First-principles data

Within SevenNet-0 (machine-learned potential), ScBAs2 in Amm2 (remark: without LO-TO splitting) is found to have a highest optical phonon frequency at Γ of 774 cm^-1.